First-principles data

- tetragonal FrYS4 (P4/nbm): r2SCAN+rVV10 shifted to the HSE06 gap ordinary refractive index at 589 nm 2.54, RI at 589 nm (along c) 2.24
- monoclinic RbPbPaO5 (C2/c): r2SCAN shifted to the HSE06 gap refractive index at 589 nm at 26° to the c axis 2.00, refractive index n at 49° from [100] (λ = 589 nm) 2.05, b-axis refractive index at 589 nm 2.05